Simulation summary

Calculations on InB$_{2}$N$_{2}$P (P3m1) with DFT-r2SCAN yield an E$_{f}$ of -0.17 eV/atom.
Calculations on Ag$_{2}$Sc (I4/mmm) with DFT-PBE yield an E$_{f}$ of -0.30 eV/atom.
Calculations on ScLa$_{3}$N (Pm$\bar{3}$m) with LDA+SOC (remark: doubtful: it includes the strain energy of another functional's geometry) yield an E$_{f}$ of -0.60 eV/atom.
With DFT-PBE, we obtain for Al$_{2}$Ti$_{4}$CN (P$\bar{3}$m1) an E$_{f}$ of -0.98 eV/atom.